DFT results

| Crystal | Symmetry | Theory | Remark | Result |
|---|---|---|---|---|
| C14 Ru2Y | - | DFT-r2SCAN | - | optical dielectric constant (real part, 633 nm) -7.6; imaginary part of the dielectric function at 633 nm 35 |
| SnNa2Si2O7 | P-1 | DFT-r2SCAN | - | cell volume per atom 11.9 A^3/atom |
| CaSnGe2O6 | C2/c | DFT-r2SCAN | - | V_zz at the Ca nucleus -4.93 ×10²¹ V/m²; calcium electric field gradient (EFG) asymmetry parameter 0.01; Ca NQCC (absolute value) 4.87 MHz; highest NQR transition frequency for Ca 1.04 MHz; V_zz at the Sn nucleus -25.2 ×10²¹ V/m²; tin electric field gradient (EFG) asymmetry parameter 0.14 |
| TlMnC2O6 | P-1 | DFT-HSE06 | - | computed minimum direct energy gap 2.69 eV; computed band gap including spin-orbit coupling 2.69 eV |
| Sn2BiRbCl8 | P-1 | r2SCAN+rVV10 | - | V_zz at the Rb nucleus -5.11 ×10²¹ V/m²; rubidium electric field gradient (EFG) asymmetry parameter 0.36; Rb NQCC (absolute value) 16.5 MHz; highest NQR transition frequency for Rb 8.43 MHz; V_zz at the Bi nucleus -11.8 ×10²¹ V/m²; bismuth electric field gradient (EFG) asymmetry parameter 0.57 |
| PHF4 | P21/c | r2SCAN+rVV10 | - | average partial charge on phosphorus by Bader partitioning 3.72 e; average partial charge on hydrogen by Bader partitioning -0.47 e; average partial charge on fluorine by Bader partitioning -0.81 e |
| La2C3N6 | C2/m | DFT-r2SCAN | - | Bader volume averaged over La sites 19.7 Å3; Bader volume averaged over C sites 6.6 Å3; Bader volume averaged over N sites 17.6 Å3 |
| Nb4SnBa6O18 | R-3m | DFT-r2SCAN | - | ab-plane effective electron mass 1.9 m_e; effective electron mass in the c direction 22 m_e |
| PuAuBi2O8 | P-1 | r2SCAN+U | - | Pu-projected spin moment magnitude from a calculation with spin-orbit coupling 0.94 μ_B; total spin moment (SOC included) 0.95 μB per formula unit |
| Sn2Mg3La2 | C2/m | DFT-r2SCAN | - | average partial charge on lanthanum by Bader partitioning 1.20 e; average partial charge on tin by Bader partitioning -2.55 e |
| NbTiBiO6 | P-31c | DFT-r2SCAN | - | ab-plane effective electron mass 1.2 m_e; effective electron mass in the c direction 0.69 m_e |
| ordered Zr0.5Ti0.5 | Pmma | DFT-r2SCAN | - | ρ × λ (worst axis) 13.8 ×10⁻¹⁶ Ω m² |
| NdPd2Ge2 | I4/mmm | DFT-r2SCAN | metallic, and in good metals electrons carry most of the heat | bulk/shear modulus ratio 2.63; longitudinal sound velocity v_L 4.51 km s⁻¹; shear wave velocity 2.26 km s⁻¹; average sound velocity 2.54 km s⁻¹; Debye temperature 284 K; minimum phonon thermal conductivity 0.71 W m-1 K-1 |
| TiAgF5 | C2/c | DFT-r2SCAN | - | Ti–F nearest-neighbor distance 1.83 angstrom; Ag–F nearest-neighbor distance 2.34 angstrom |
| Zr5Si3Bi | P63/mcm | DFT-r2SCAN | - | Bader volume averaged over Zr sites 16.0 Å3; Bader volume averaged over Si sites 24.8 Å3; Bader volume averaged over Bi sites 24.9 Å3 |
| CaMg2Al2 | I4/mmm | DFT-r2SCAN | - | average partial charge on calcium by Bader partitioning 1.38 e; average partial charge on magnesium by Bader partitioning 1.34 e; average partial charge on aluminum by Bader partitioning -2.03 e |